Simulation summary

[AM05] potassium monophosphide in P2₁2₁2₁, P-site Te (6-fold site), site fraction 1/16: net spin moment of the cell = 1 μB, largest spin moment on one atom = 0.404 μB
[r2SCAN+rVV10] G-phase Al₁₆Ni₇Ti₆, neutral Ti vacancy, 29-atom host supercell, chemical potentials taken from the elemental phases (remark: doubtful: it includes the strain energy of another functional's geometry): formation energy = 2.90 eV
[BLYP] MnIn₂AlZn₂S₈ in C2/m (remark: doubtful: it includes the strain energy of another functional's geometry): energy of mixing from Zn2In3MnS8 and Zn2Al3MnS8 in the R-3m structure = 13.23 meV/atom
[r2SCAN+D3(BJ)] HfAsO₄F in C2/m, neutral As vacancy, 28-atom host supercell: net spin moment of the cell = 1 μB, largest spin moment on one atom = 0.824 μB
[DFT-PBEsol] Sb₃AsS₆, S-site I (site 4 of 6) in a sheet, site fraction 1/18: lattice constant a = 3.767 Å, lattice constant b = 10.45 Å, height between the outermost atoms = 5.071 Å, mean distance from the doped site to its nearest neighbour = 3.093 Å, change in area per atom = 5.726 %
[DFT-r2SCAN] Pd₄RhFe₄ in I4/mmm, (110) slab, 11.2 Å thick layer: calculated band gap = 0.00 eV
[HSE06+D3(BJ)] Sn₄TiS₅Se₅ in P3m1, Se-site P (site 3 of 5), site fraction 1/15: calculated widest gap near the Fermi level = 0.614 eV, calculated gap between filled and empty levels = 0.000 eV
[DFT-HSE06] tetragonal Al₃PdCe, (100) slab, 6.4 Å thick layer: density of states within about 0.2 eV of the Fermi level = 0.871 states/eV per atom
[DFT-PBEsol] platinum, (10-10)-oriented film, approximately 10 Å thick: density of states within about 0.2 eV of the Fermi level = 1.316 states/eV per atom
[DFT-PBEsol] Ga₄InAsSb₄ in Imm2: elastic Debye temperature = 250.4 K
[DFT-r2SCAN] HfZr4CN4 in I4mm, S substituting for N (site 2 of 4), 1 in 20: substitution energy = 2.17 eV
[AK13] Hf2TiVO8 in Pmmm, neutral V-on-Hf antisite (site 2 of 2), 36-atom cell: net spin moment of the cell = 3.996 μB, largest spin moment on one atom = 1.196 μB